Computed values

Calculations on Sr2Bi2O4BrCl (No. 38) with HSE06@PBE yield a calculated band gap of 4.4 eV.
With revTPSS, we obtain for YNiSb (F-43m) a calculated band gap of 0.2 eV.